Calculations on an As_P center (8-fold site) in orthorhombic Sc3P2 (space group Pnma, no. 62) (dopant: As, 12.5%) with HSE12s+SOC yield a DOS within ~0.4 eV of EF of 0.505 states/eV per atom.
With DFT-HSE06, we obtain for O substituting for B in AlB2-type YB2 (space group P6/mmm) (1 in 16) a DOS within ~0.4 eV of EF of 0.214 states/eV per atom.
Calculations on Zr5Ir3 (space group P63/mcm) with BEEF-vdW yield a DOS within ~0.4 eV of EF of 0.887 states/eV per atom.
With rSCAN, we obtain for 1T-zirconium(IV) telluride a DOS within ~0.4 eV of EF of 0.255 states/eV per atom.
With DFT-r2SCAN, we obtain for a V_Y× center in tetragonal YCoGe (space group P4/nmm, no. 129) (24-atom supercell) a DOS within ~0.4 eV of EF of 0.731 states/eV per atom.
With DFT-PBEsol, we obtain for tetragonal Ti3CrMn4 (space group P4/mmm, no. 123) (remark: doubtful: the average over energy may be far from the value at the Fermi level itself, and can even change the other way) a DOS within ~0.4 eV of EF of 0.878 states/eV per atom.
Calculations on a Ge_Si center in tetragonal SrAl3Si (space group I4mm, no. 107) (substituted fraction x = 1/5) with DFT-PBEsol yield a DOS within ~0.4 eV of EF of 0.414 states/eV per atom.
With r²SCAN-L, we obtain for tetragonal LaIr2Zn2B (space group P4/mmm, no. 123) a DOS within ~0.4 eV of EF of 0.301 states/eV per atom.
Calculations on a V_Co× center (site 2 of 4) in rhombohedral Ti3TaCo8 (space group R3m, no. 160) (36-atom supercell) with DFT-r2SCAN (remark: doubtful) yield a DOS within ~0.4 eV of EF of 1.165 states/eV per atom, an electron spin polarization in an energy window around EF of -24.80 %, a total spin moment ms of the cell of 22.83 Bohr magnetons and a maximum local spin moment of 1.613 Bohr magnetons.
Calculations on a V_Sr× center (site 1 of 2) in trigonal Sr3TaTi2O9 (space group P-3m1, no. 164) (30-atom supercell) with DFT-PBEsol yield a DOS within ~0.4 eV of EF of 0.000 states/eV per atom.
Calculations on a Sb_Al center in trigonal Co2AlSi2 (space group P-3m1, no. 164) (substituted fraction x = 1/6) with DFT-r2SCAN yield a DOS within ~0.4 eV of EF of 0.257 states/eV per atom.
With MS1, we obtain for hexagonal Ti5Sn3 (space group P63/mcm, no. 193) a DOS within ~0.4 eV of EF of 0.803 states/eV per atom.
With DFT-HSE06, we obtain for a Hf_i× center in rhombohedral Hf3Zr3NbN8 (space group R-3m, no. 166) (30-atom supercell) a DOS within ~0.4 eV of EF of 0.237 states/eV per atom.
With DFT-PBEsol, we obtain for a Pb_Ga center in tetragonal MgIr4Zn2Ga (space group P4/mmm, no. 123) (substituted fraction x = 1/4) a DOS within ~0.4 eV of EF of 0.530 states/eV per atom.
With rVV10, we obtain for Hf4ZrSe6Te4 (space group P3m1) a DOS within ~0.4 eV of EF of 0.251 states/eV per atom.
Calculations on trigonal Y6RuIn2 (space group P31m, no. 157) with r²SCAN+SOC yield a DOS within ~0.4 eV of EF of 1.119 states/eV per atom.